Calculated properties

K atom occupying an Ti site in amorphous Ti$_{35}$Al$_{15}$N$_{50}$, mean over sites | PBEsol on r2SCAN geometries (remark: not checked against measurements; a learned potential made the glass) | substitution energy (against bulk K and bulk Ti) 3.68 eV
Ni in place of one N atom 0.8 Å below the N-terminated ε-TaN(10-11) surface, Ni relaxes off the site | BEEF-vdW on rescaled rev-vdW-DF2 geometries (remark: the same calculation in rev-vdW-DF2 missed its lab check on pure metals) | substitution energy (Ni taken from ferromagnetic solid Ni, N returned to gaseous NH3 minus 3/2 H2) 1.61 eV | segregation energy (from the like site 4.8 Å deep, negative if this site is favored) -3.76 eV
TiN(100) surface with one Ti atom 2.2 Å below it replaced by Cu | RPBE on rescaled rev-vdW-DF2 geometries (remark: the same calculation in rev-vdW-DF2 missed its lab check on pure metals) | substitution energy (Cu taken from solid Cu, Ti returned to solid Ti) 4.07 eV | segregation energy (from the like site 4.2 Å deep, negative if this site is favored) -0.36 eV
V on W's site in amorphous W39Si23N38, mean over sites | r2SCAN (remark: not checked against measurements; a learned potential made the glass) | substitution energy (against bulk V and bulk W) -1.32 eV
Sc-terminated ScSi(010) with one Sc atom in the surface plane replaced by Ga, axes c < a < b | rev-vdW-DF2 (remark: this method missed its lab check on pure metals; run without spin, though it may be magnetic) | substitution energy (Ga taken from gaseous GaH3 minus 3/2 H2, Sc returned to solid Sc) 0.34 eV
Ni/Si-terminated NiSi(010) with one Si atom in the outermost plane replaced by Rh, axes b < a < c | rev-vdW-DF2 (remark: this method missed its lab check on pure metals) | substitution energy (Rh taken from solid Rh, Si returned to solid Si) 1.11 eV | segregation energy (from the like site 5.0 Å deep, negative if this site is favored) -0.82 eV
La on Ni's site in amorphous Ni60Nb40, mean over sites | PBEsol on r2SCAN geometries (remark: not checked against measurements; a learned potential made the glass; only 2 sites gave a value) | substitution energy (against bulk La and bulk Ni) 2.54 eV
Zr atom occupying an Ru site in amorphous Ru$_{70}$Ta$_{30}$, mean over sites | RPBE on r2SCAN geometries (remark: not checked against measurements; a learned potential made the glass) | substitution energy (against bulk Zr and bulk Ru) 0.08 eV